Al4AuAg3Ca2 (P-4m2), 197Au Mössbauer spectrum
functional: r²SCAN
quadrupole splitting ΔE_Q of Au: 0.24 mm/s
zz component of the Au electric-field-gradient tensor in its principal axis system: 2.22 ×10²¹ V/m²
asymmetry parameter of the electric field gradient at Au: 0.00

La2Ni3IrSi4 (P-4m2), 193Ir Mössbauer spectrum
functional: r²SCAN
quadrupole splitting ΔE_Q of Ir: -1.42 mm/s
zz component of the Ir electric-field-gradient tensor in its principal axis system: -9.19 ×10²¹ V/m²
asymmetry parameter of the electric field gradient at Ir: 0.00

Bi2AuAgBa (P2_1/m), 197Au Mössbauer spectrum
functional: r2SCAN+rVV10
quadrupole splitting ΔE_Q of Au: 0.82 mm/s
zz component of the Au electric-field-gradient tensor in its principal axis system: 7.66 ×10²¹ V/m²
asymmetry parameter of the electric field gradient at Au: 0.14

AuNi2Ti3 (P-3m1), 197Au Mössbauer spectrum
functional: r²SCAN
quadrupole splitting ΔE_Q of Au: -0.34 mm/s
zz component of the Au electric-field-gradient tensor in its principal axis system: -3.23 ×10²¹ V/m²
asymmetry parameter of the electric field gradient at Au: 0.00

BaPdAuBi2 (P21/m), 197Au Mössbauer spectrum
functional: r2SCAN+rVV10
quadrupole splitting ΔE_Q of Au: -0.71 mm/s
zz component of the Au electric-field-gradient tensor in its principal axis system: -6.58 ×10²¹ V/m²
asymmetry parameter of the electric field gradient at Au: 0.27

Zn5AuCa2 (Cmcm), 197Au Mössbauer spectrum
functional: r²SCAN
quadrupole splitting ΔE_Q of Au: 3.28 mm/s
zz component of the Au electric-field-gradient tensor in its principal axis system: 29.3 ×10²¹ V/m²
asymmetry parameter of the electric field gradient at Au: 0.58

Ir2YCaGe4 (Immm), 193Ir Mössbauer spectrum
functional: r²SCAN
quadrupole splitting ΔE_Q of Ir: -3.21 mm/s
zz component of the Ir electric-field-gradient tensor in its principal axis system: -20.5 ×10²¹ V/m²
asymmetry parameter of the electric field gradient at Ir: 0.31

AuVZr2 (P4/mmm), 197Au Mössbauer spectrum
functional: r²SCAN
quadrupole splitting ΔE_Q of Au: -2.67 mm/s
zz component of the Au electric-field-gradient tensor in its principal axis system: -25.2 ×10²¹ V/m²
asymmetry parameter of the electric field gradient at Au: 0.00

Al2Ir2NbTaLi2 (P-4m2), 193Ir Mössbauer spectrum
functional: r²SCAN
quadrupole splitting ΔE_Q of Ir: 0.14 mm/s
zz component of the Ir electric-field-gradient tensor in its principal axis system: 0.78 ×10²¹ V/m²
asymmetry parameter of the electric field gradient at Ir: 1

Sn3Au2Ag4 (C2/m), 197Au Mössbauer spectrum
functional: r²SCAN
quadrupole splitting ΔE_Q of Au: 1.34 mm/s
zz component of the Au electric-field-gradient tensor in its principal axis system: 12.7 ×10²¹ V/m²
asymmetry parameter of the electric field gradient at Au: 0.05

Ca2AuZn7 (P-4m2), 197Au Mössbauer spectrum
functional: r²SCAN
quadrupole splitting ΔE_Q of Au: -0.62 mm/s
zz component of the Au electric-field-gradient tensor in its principal axis system: -5.85 ×10²¹ V/m²
asymmetry parameter of the electric field gradient at Au: 0.00

C13H16AuCl3N2 (P-1), 197Au Mössbauer spectrum
functional: r2SCAN+rVV10
quadrupole splitting ΔE_Q of Au: -6.57 mm/s
zz component of the Au electric-field-gradient tensor in its principal axis system: -61.9 ×10²¹ V/m²
asymmetry parameter of the electric field gradient at Au: 0.03